At the DFT-LDA level, HfTiMoCu (P4mm, No. 99) (remark: doubtful: it includes the strain energy of another functional's geometry) shows a ΔEf of -0.12 eV/atom. According to r²SCAN, YGaCu2O4 (Imm2, No. 44) has a ΔEf of -2.00 eV/atom. According to GAM, RuRh3 (P63/mmc) (remark: doubtful: it includes the strain energy of another functional's geometry) has a ΔEf of 0.05 eV/atom. According to SCAN+rVV10, MgCdSe2 (I-42d, No. 122) (remark: doubtful: it includes the strain energy of another functional's geometry) has a ΔEf of -1.05 eV/atom. According to DFT-LDA, MnCoS2 (P-4m2, No. 115) (remark: doubtful: it includes the strain energy of another functional's geometry) has a ΔEf of -0.71 eV/atom. At the r²SCAN level, RbLiWO4 (I-4, No. 82) shows a ΔEf of -2.41 eV/atom. At the DFT-LDA level, Fe2Rh4Pt3 (C2/m, No. 12) (remark: not the ground state; doubtful: it includes the strain energy of another functional's geometry) shows a ΔEf of -0.04 eV/atom. At the HSE level, BaSrPt2Al3 (Cm, No. 8) shows a ΔEf of -0.87 eV/atom. At the r²SCAN level, AcLaS4 (Cm, No. 8) shows a ΔEf of -2.14 eV/atom. At the GGA-PBEsol level, HfPdZn4 (P4/mmm, No. 123) shows a ΔEf of -0.27 eV/atom. According to MACE-MPA-0 (machine-learned potential), Mg2Ge2Se2STe3 (Cm, No. 8) has a ΔEf of -0.42 eV/atom. According to SevenNet-l3i5 (machine-learned potential), W2Mo8AlNi (P-1, No. 2) has a ΔEf of -0.03 eV/atom.